DFT results

When B at an interstitial site in monoclinic hafnium oxide (total magnetization (μB): 1 for q = 0, 0 for q = -1) is calculated with HSE06 + one-dimensional multiphonon theory (remark: one charge is never the lowest (negative U); one vibration describes it poorly; near or past the s-wave limit, so it only shows fast capture; such values missed their lab check badly, and real capture can be far faster), the direct multiphonon capture cross-section at 300 K (electron capture at charge 0) is 1.6e-13 cm², the direct multiphonon capture cross-section at 150 K (electron capture at charge 0) is 2.1e-13 cm², the direct multiphonon capture cross-section at 450 K (electron capture at charge 0) is 1.3e-13 cm², the direct multiphonon capture coefficient at 300 K (electron capture at charge 0) is 1.5e-06 cm³/s and the activation energy of the capture cross-section near 300 K (electron capture at charge 0) is -0.01 eV.
When Co substituting for Si in 4H-silicon carbide (at the h site of Si, total magnetic moment 1 μ_B for q = 0 and 2 μ_B for q = -1, metastable configuration for q = -1) is calculated with HSE06 + one-dimensional multiphonon theory (remark: from an extrapolated curve; other routes probably dominate; such values missed their lab check badly, and real capture can be far faster), the direct multiphonon capture cross-section at 300 K (electron capture at charge 0) is 6.7e-24 cm², the direct multiphonon capture cross-section at 150 K (electron capture at charge 0) is 3.6e-24 cm², the direct multiphonon capture cross-section at 450 K (electron capture at charge 0) is 2.3e-23 cm², the direct multiphonon capture coefficient at 300 K (electron capture at charge 0) is 1.3e-16 cm³/s, the activation energy of the capture cross-section near 300 K (electron capture at charge 0) is 0.06 eV and the direct multiphonon capture cross-section at 300 K (hole capture at charge -1) is 6.1e-18 cm².
We ran r2SCAN + one-dimensional multiphonon theory with HSE06 coupling on Ge at an interstitial site in c-silicon (net magnetization 1 μB (q = +1), 0 μB (q = 0), metastable geometry for q = 0) (remark: one charge is never the lowest (negative U); one vibration describes it poorly; from an extrapolated curve; near or past the s-wave limit, so it only shows fast capture; such values missed their lab check badly, and real capture can be far faster) and found that its direct multiphonon capture cross-section at 300 K (electron capture at charge +1) is 1.6e-12 cm².